Relaxed structures from a DFT study of C on P's site at the In core of the 30° Shockley partial in InP (F-43m)

They can include metastable forms and reference structures, such as a clean host or a free molecule. Learned potentials proposed many of the starting structures, and made any amorphous part.

The defect in the dipole's cell (CIn288P287, charge +1), relaxed in r2SCAN:
576
Lattice="22.3452 -20.4671 0.9988 21.172 20.4671 -0.9253 0 0 16.707" pbc="T T T"
P 13.007 9.788 -0.404
P 27.518 9.778 -0.256
In 15.432 10.639 -0.277
In 29.92 10.625 -0.347
P 15.458 13.208 -0.255
In 17.975 3.836 -0.151
P 17.899 6.388 -0.225
P 25.15 6.374 -0.191
In 20.318 7.225 -0.188
In 27.554 7.226 -0.243
P 20.288 9.781 -0.209
In 22.702 10.626 -0.202
P 22.702 13.182 -0.168
In 17.887 14.048 -0.178
In 25.109 14.031 -0.202
In 25.219 3.82 -0.126
In 32.476 3.874 -0.102
P 17.949 16.61 -0.086
P 25.132 16.586 -0.121
In 20.379 17.472 -0.065
In 15.863 0.441 0.038
In 22.953 0.415 0.024
P 13.525 -0.482 0.141
In 13.551 -3.037 0.293
In 28.006 -2.995 0.258
P 30.525 -7.233 0.399
P 32.963 -3.758 0.392
In 11.18 -6.572 0.481
In 32.944 -6.348 0.495
P 11.229 -4.055 0.492
P 8.743 -7.298 0.615
In 6.349 -3.011 0.734
In 35.389 -2.938 0.824
P 6.394 -0.448 0.868
In 4.062 0.466 0.986
P 42.906 -0.432 1.09
P 35.597 -0.368 1.186
In 40.502 0.434 1.16
P 4.405 3.001 1.241
In 6.859 3.828 1.303
P 6.921 6.385 1.42
In 35.662 3.851 1.534
P 9.976 -0.64 1.63
P 35.944 6.404 1.554
In 9.36 7.199 1.618
In 33.528 1.014 1.692
P 11.895 2.92 1.718
C 33.561 3.161 1.692
In 31.167 7.286 1.721
P 31.137 9.828 1.733
In 11.796 10.663 1.668
In 14.306 3.824 1.846
P 14.246 6.382 1.765
P 28.772 6.395 1.834
P 16.654 9.789 1.818
In 26.317 10.624 1.842
In 28.806 3.839 1.908
P 21.53 6.376 1.908
In 16.671 7.229 1.852
In 23.942 7.221 1.9
P 23.908 9.777 1.884
In 19.077 10.631 1.877
P 19.094 13.19 1.907
P 26.308 13.18 1.873
In 21.51 14.043 1.928
P 19.193 2.976 1.959
P 26.42 2.968 1.969
In 21.607 3.821 1.979
P 21.566 16.601 2.013
In 23.978 17.466 1.991
P 24.167 -0.448 2.119
P 31.452 -0.368 2.103
In 12.246 0.408 2.143
In 19.359 0.427 2.138
In 26.554 0.418 2.101
In 21.921 -16.618 2.242
P 16.957 -0.426 2.187
P 19.506 -17.479 2.289
P 22 -14.06 2.331
In 24.418 -13.21 2.338
In 21.992 -6.398 2.341
P 21.93 -3.842 2.266
In 17.107 -2.98 2.3
In 24.342 -2.999 2.279
In 17.174 -13.215 2.392
P 17.192 -10.656 2.422
P 24.448 -10.648 2.371
In 19.6 -9.803 2.373
In 26.87 -9.801 2.419
P 19.581 -7.245 2.357
P 26.871 -7.236 2.39
In 14.756 -6.404 2.446
P 14.713 -3.847 2.407
P 29.273 -3.805 2.375
In 31.701 -2.929 2.44
In 29.294 -6.379 2.47
In 9.964 -3.106 2.474
P 31.727 -10.691 2.564
In 12.379 -9.816 2.568
P 12.36 -7.267 2.607
P 34.161 -7.226 2.608
In 7.538 -6.445 2.711
In 36.587 -6.38 2.819
P 7.562 -3.892 2.772
In 7.823 0.425 2.801
P 36.625 -3.807 2.909
In 39.077 -2.992 3.001
P 2.965 -0.441 3.087
In 0.578 0.436 3.135
P 39.25 -0.432 3.22
In 36.867 0.478 3.339
P 8.134 2.926 3.376
P 37.028 3.026 3.536
In 32.501 3.845 3.538
In 10.593 3.721 3.745
P 10.585 6.306 3.729
In 34.763 7.265 3.653
P 32.372 6.405 3.762
In 13.002 7.209 3.836
P 13.007 9.784 3.775
In 29.93 10.655 3.831
In 27.563 7.232 3.926
P 27.529 9.788 3.921
In 15.431 10.638 3.895
P 15.455 13.205 3.909
P 15.532 2.97 3.972
P 30.081 3.02 3.95
In 17.959 3.818 4.031
P 17.892 6.376 3.952
P 25.158 6.378 3.987
In 20.312 7.222 3.991
P 20.288 9.782 3.968
In 22.704 10.632 3.975
P 22.715 13.192 4.008
In 17.883 14.041 3.993
In 25.126 14.049 3.975
In 30.112 0.482 4.117
P 22.827 2.969 4.077
In 25.229 3.823 4.06
P 17.943 16.6 4.077
P 25.188 16.612 4.054
In 20.365 17.464 4.107
P 20.59 -0.438 4.216
P 27.751 -0.445 4.197
In 15.668 0.425 4.238
In 22.983 0.419 4.207
P 23.121 -17.475 4.323
In 25.544 -16.615 4.333
In 18.272 -16.613 4.368
P 25.624 -14.059 4.43
In 20.789 -13.207 4.423
P 23.21 -7.243 4.436
In 18.379 -6.397 4.448
P 18.322 -3.842 4.381
P 25.573 -3.845 4.383
In 20.723 -2.991 4.35
In 27.989 -2.988 4.431
P 13.227 -0.435 4.369
P 18.378 -14.058 4.467
In 28.05 -13.216 4.499
P 28.088 -10.653 4.517
P 20.81 -10.649 4.459
In 16.001 -9.804 4.522
In 23.225 -9.802 4.455
P 15.977 -7.252 4.516
In 25.629 -6.403 4.465
In 13.479 -2.986 4.474
P 13.602 -10.661 4.62
In 30.515 -9.807 4.631
P 30.529 -7.232 4.575
P 32.983 -3.752 4.573
In 11.117 -6.358 4.669
In 32.948 -6.337 4.67
P 11.06 -3.767 4.686
P 8.737 -7.26 4.794
In 6.434 -3.006 4.903
In 35.423 -2.923 5.014
P 6.728 -0.444 4.993
In 4.281 0.424 5.129
P 42.872 -0.443 5.258
In 40.49 0.439 5.307
P 35.603 -0.386 5.4
P 4.438 2.979 5.405
In 6.879 3.812 5.46
P 6.93 6.375 5.582
In 35.91 3.879 5.691
P 35.966 6.434 5.735
P 33.498 3.134 5.787
In 9.362 7.2 5.786
In 11.795 10.666 5.843
P 11.844 2.885 5.926
P 14.233 6.358 5.947
In 31.165 7.253 5.854
P 31.141 9.805 5.893
In 14.278 3.793 6.035
P 28.772 6.384 6.007
In 16.66 7.218 6.027
P 16.649 9.781 5.992
In 26.315 10.619 6.016
P 19.198 2.976 6.133
P 26.461 2.972 6.142
In 28.868 3.829 6.056
P 21.533 6.376 6.083
In 23.945 7.22 6.075
P 23.906 9.775 6.06
In 19.073 10.628 6.053
P 19.091 13.19 6.082
P 26.301 13.173 6.056
In 21.508 14.044 6.1
P 31.265 -0.453 6.192
In 21.61 3.821 6.154
P 21.566 16.604 6.181
In 23.979 17.476 6.151
P 16.975 -0.436 6.285
P 24.177 -0.443 6.315
In 19.37 0.426 6.277
In 26.57 0.421 6.288
P 19.485 -17.475 6.439
In 21.902 -16.617 6.41
P 21.993 -14.061 6.503
In 24.408 -13.207 6.514
P 24.439 -10.65 6.546
P 19.584 -7.237 6.542
In 21.996 -6.395 6.522
P 14.713 -3.857 6.533
P 21.932 -3.838 6.452
P 29.232 -3.846 6.545
In 17.106 -2.988 6.456
In 24.344 -2.995 6.458
In 33.506 0.687 6.482
In 17.193 -13.192 6.571
P 17.202 -10.637 6.608
In 19.61 -9.794 6.554
In 26.862 -9.811 6.597
P 26.855 -7.252 6.565
In 14.761 -6.412 6.602
In 29.275 -6.405 6.643
In 31.645 -2.955 6.586
In 12.107 0.4 6.564
P 31.728 -10.69 6.737
In 12.376 -9.824 6.696
P 12.362 -7.276 6.694
P 34.163 -7.223 6.783
In 7.532 -6.458 6.906
In 9.928 -3.104 6.915
In 36.597 -6.402 6.995
P 7.53 -3.91 6.995
P 36.659 -3.84 7.079
In 39.106 -3.01 7.181
P 2.986 -0.427 7.181
In 7.678 0.441 7.226
In 0.586 0.436 7.262
P 39.357 -0.461 7.4
In 36.972 0.381 7.48
P 8.087 2.961 7.577
P 9.932 -0.63 7.74
P 37.093 2.956 7.736
In 34.774 7.305 7.828
In 10.559 3.74 7.941
In 32.393 3.987 7.944
P 10.574 6.319 7.907
P 13.006 9.786 7.95
P 32.356 6.514 7.966
In 12.997 7.211 8.012
In 29.926 10.614 8.002
P 15.562 2.975 8.146
P 17.899 6.39 8.128
In 27.562 7.22 8.1
P 20.287 9.783 8.145
P 27.522 9.773 8.097
In 15.434 10.631 8.073
P 15.462 13.197 8.09
P 30.053 2.969 8.152
In 17.976 3.837 8.204
In 25.238 3.815 8.225
P 25.157 6.37 8.163
In 20.319 7.227 8.166
In 22.702 10.627 8.152
P 22.699 13.184 8.185
In 17.889 14.04 8.176
In 25.107 14.032 8.153
P 25.128 16.588 8.233
In 30.14 0.396 8.327
P 22.83 2.968 8.252
P 17.959 16.6 8.269
In 20.384 17.47 8.288
P 27.756 -0.454 8.4
P 20.553 -0.429 8.4
In 15.864 0.441 8.392
In 22.961 0.415 8.39
P 23.121 -17.475 8.484
In 25.549 -16.619 8.49
In 20.71 -2.981 8.527
P 13.525 -0.481 8.495
In 18.311 -16.625 8.557
P 18.389 -14.066 8.641
P 25.627 -14.062 8.595
In 20.796 -13.209 8.602
P 20.816 -10.651 8.637
In 23.229 -9.804 8.635
P 23.213 -7.246 8.614
In 18.37 -6.384 8.627
In 25.629 -6.406 8.643
P 18.303 -3.828 8.56
P 25.57 -3.85 8.562
In 13.552 -3.037 8.646
In 27.984 -2.999 8.606
In 28.057 -13.228 8.666
P 28.09 -10.661 8.692
In 15.993 -9.784 8.699
P 15.962 -7.229 8.698
P 30.531 -7.234 8.748
P 32.986 -3.737 8.726
P 13.582 -10.611 8.796
In 30.517 -9.811 8.807
In 11.18 -6.571 8.835
In 32.948 -6.325 8.84
P 11.229 -4.054 8.846
P 8.746 -7.306 8.968
In 6.347 -3.014 9.089
In 35.452 -2.98 9.174
P 6.388 -0.449 9.222
In 4.053 0.465 9.338
In 33.597 0.671 9.295
P 42.938 -0.437 9.444
In 40.542 0.428 9.508
P 35.832 -0.474 9.611
P 4.397 3 9.593
In 6.852 3.827 9.656
In 35.953 3.91 9.831
P 6.918 6.384 9.773
P 35.983 6.452 9.895
P 9.973 -0.64 9.983
P 33.567 3.116 10.038
In 9.357 7.197 9.971
In 11.793 10.663 10.019
P 11.893 2.919 10.071
P 14.246 6.382 10.119
In 31.154 7.286 10.079
P 31.139 9.828 10.094
In 14.304 3.824 10.2
In 28.837 3.83 10.222
P 28.771 6.386 10.188
In 16.67 7.229 10.205
P 16.653 9.789 10.174
P 23.911 9.776 10.237
In 19.075 10.63 10.232
In 26.32 10.621 10.194
P 26.309 13.177 10.226
P 19.199 2.978 10.313
P 26.443 2.968 10.326
In 21.615 3.822 10.333
P 21.534 6.377 10.261
In 23.947 7.22 10.251
P 19.092 13.189 10.265
In 21.508 14.043 10.283
In 23.976 17.466 10.348
P 31.5 -0.373 10.416
P 21.563 16.602 10.372
P 16.959 -0.424 10.542
P 24.181 -0.443 10.491
In 12.243 0.407 10.496
In 19.361 0.429 10.495
In 26.574 0.417 10.476
P 19.517 -17.481 10.631
In 21.929 -16.619 10.591
P 21.933 -3.836 10.622
In 24.344 -2.995 10.634
P 22.003 -14.061 10.682
In 17.214 -13.182 10.739
In 24.42 -13.211 10.691
P 24.448 -10.65 10.724
In 19.615 -9.789 10.726
P 19.587 -7.234 10.711
P 26.867 -7.242 10.741
In 21.998 -6.391 10.695
P 29.263 -3.822 10.714
In 17.109 -2.978 10.654
In 31.678 -2.91 10.747
P 17.207 -10.631 10.774
In 26.869 -9.805 10.771
In 14.757 -6.402 10.8
In 29.29 -6.388 10.814
P 14.714 -3.845 10.761
In 9.963 -3.106 10.828
P 31.726 -10.693 10.917
In 12.381 -9.816 10.919
P 12.361 -7.267 10.961
P 34.161 -7.226 10.955
In 7.541 -6.453 11.066
P 7.561 -3.898 11.125
In 36.6 -6.422 11.179
In 7.818 0.426 11.153
P 36.659 -3.86 11.267
In 39.098 -3.003 11.361
P 2.966 -0.44 11.446
In 0.579 0.437 11.501
P 39.351 -0.45 11.596
In 36.99 0.472 11.669
P 8.131 2.926 11.728
P 37.108 3.017 11.912
In 34.786 7.263 12.007
In 10.591 3.72 12.098
In 32.379 3.919 12.148
P 10.583 6.306 12.083
P 13.005 9.784 12.128
P 32.371 6.456 12.15
In 13.001 7.209 12.189
In 29.935 10.644 12.197
P 15.532 2.971 12.325
P 30.024 2.999 12.338
P 17.891 6.377 12.306
P 25.161 6.378 12.342
In 20.312 7.223 12.342
In 27.566 7.229 12.282
P 20.288 9.782 12.322
P 27.532 9.785 12.276
In 15.432 10.63 12.257
In 22.704 10.632 12.326
P 15.457 13.196 12.281
In 25.127 14.049 12.328
P 22.839 2.973 12.432
In 17.959 3.819 12.382
In 25.245 3.825 12.413
P 22.716 13.192 12.361
In 17.883 14.038 12.356
P 17.942 16.598 12.45
P 25.189 16.611 12.409
In 30.2 0.457 12.454
In 20.366 17.461 12.471
P 20.595 -0.435 12.574
P 27.82 -0.442 12.568
In 15.665 0.425 12.59
In 22.989 0.421 12.569
P 23.116 -17.473 12.684
In 18.343 -16.607 12.74
In 25.541 -16.616 12.69
P 18.325 -3.839 12.736
P 25.583 -3.839 12.737
In 20.726 -2.987 12.706
P 13.225 -0.436 12.722
P 25.624 -14.059 12.785
P 18.395 -14.05 12.82
In 20.804 -13.2 12.778
P 20.819 -10.641 12.813
In 23.233 -9.796 12.809
P 23.217 -7.237 12.79
In 18.382 -6.393 12.803
In 25.636 -6.398 12.817
In 13.478 -2.987 12.828
In 28.002 -2.993 12.774
In 28.049 -13.215 12.853
P 28.088 -10.652 12.871
In 16.005 -9.799 12.875
P 15.979 -7.248 12.87
P 30.528 -7.232 12.924
P 32.97 -3.75 12.901
P 13.605 -10.662 12.971
In 30.515 -9.808 12.985
In 11.117 -6.36 13.022
In 32.947 -6.34 13.016
P 11.06 -3.769 13.039
P 8.739 -7.268 13.152
In 6.435 -3.006 13.255
In 35.42 -3.004 13.34
P 6.729 -0.444 13.347
In 4.282 0.424 13.486
P 42.885 -0.446 13.637
P 35.731 -0.448 13.72
In 40.51 0.442 13.703
P 4.438 2.979 13.761
In 6.879 3.813 13.814
P 6.93 6.376 13.937
In 35.976 3.913 14.035
In 33.567 0.694 14.124
P 35.974 6.455 14.096
In 9.363 7.201 14.14
In 11.795 10.666 14.196
P 11.844 2.885 14.278
P 33.553 3.168 14.301
P 14.233 6.359 14.3
In 31.17 7.243 14.268
P 31.144 9.796 14.268
In 14.277 3.793 14.388
In 28.854 3.844 14.445
P 21.531 6.377 14.435
P 28.771 6.392 14.371
In 16.66 7.216 14.383
In 23.942 7.222 14.427
P 16.65 9.779 14.353
P 23.905 9.776 14.412
In 19.073 10.627 14.408
In 26.314 10.619 14.369
P 19.093 13.188 14.441
P 26.302 13.173 14.407
P 19.196 2.976 14.484
P 26.458 2.973 14.511
In 21.607 3.823 14.502
In 21.51 14.042 14.456
P 21.569 16.602 14.541
In 23.982 17.475 14.507
P 16.971 -0.437 14.638
P 31.397 -0.424 14.629
In 19.365 0.426 14.628
In 26.602 0.423 14.644
P 24.202 -0.437 14.67
P 19.495 -17.471 14.835
In 21.913 -16.613 14.782
P 21.941 -3.833 14.807
In 17.104 -2.989 14.81
In 24.354 -2.99 14.813
P 21.997 -14.056 14.863
In 17.208 -13.182 14.923
In 24.413 -13.201 14.871
P 24.445 -10.643 14.901
In 19.615 -9.789 14.907
P 19.589 -7.233 14.896
P 26.865 -7.24 14.919
In 22.001 -6.39 14.876
P 14.712 -3.859 14.887
P 29.254 -3.827 14.896
In 31.681 -2.978 14.949
In 12.107 0.401 14.918
P 17.206 -10.631 14.961
In 26.867 -9.803 14.951
P 12.362 -7.28 15.048
In 14.76 -6.414 14.957
In 29.287 -6.395 14.995
P 31.728 -10.688 15.092
In 12.377 -9.829 15.051
P 34.159 -7.221 15.135
In 7.531 -6.457 15.257
P 7.53 -3.909 15.347
In 9.929 -3.104 15.268
In 36.591 -6.396 15.36
P 36.633 -3.824 15.454
In 39.083 -3.002 15.539
P 2.991 -0.429 15.542
In 0.594 0.436 15.633
In 7.682 0.442 15.579
P 39.282 -0.442 15.767
In 36.926 0.499 15.865
P 8.09 2.962 15.93
P 9.934 -0.631 16.093
P 37.039 3.031 16.154
In 34.765 7.299 16.207
In 10.562 3.741 16.294
P 10.576 6.321 16.261
P 32.378 6.421 16.347
In 12.998 7.213 16.365
P 15.56 2.975 16.499
P 30.064 3.017 16.545
P 22.817 2.967 16.603
P 20.548 -0.431 16.748
In 30.168 0.483 16.716
In 25.556 -16.617 16.849
P 27.808 -0.445 16.751
P 23.129 -17.476 16.852
In 18.289 -16.612 16.941
P 18.302 -3.831 16.913
P 25.587 -3.839 16.917
In 20.709 -2.984 16.88
P 18.384 -14.057 17.002
P 25.628 -14.059 16.951
In 20.794 -13.205 16.959
In 28.058 -13.227 17.021
P 28.089 -10.659 17.047
P 20.817 -10.648 16.992
In 23.231 -9.799 16.99
P 23.219 -7.241 16.968
In 18.368 -6.388 16.981
In 25.637 -6.398 16.998
In 15.989 -9.791 17.056
P 15.96 -7.235 17.052
P 13.577 -10.618 17.15
In 30.515 -9.811 17.163
